Computed values

| formula | system | method | S − S(separated reactants) at 298 K and 1 bar [J/(mol K)] | length of the extra tungsten-aluminum bond connecting the two reaction partners [Å] | Mayer bond order of the extra tungsten–aluminum bond connecting the two reactant fragments | net charge of the first reactant fragment from Hirshfeld population analysis [e] |
|---|---|---|---|---|---|---|
| an intermediate of the gas-phase ligand exchange WH2Cp2 + AlH3 → WH3Cp + AlH2Cp | singlet, with both the old and the new bonds | ωB97X-D3(BJ) | -155.7 | 3.06 | 0.24 | 0.17 |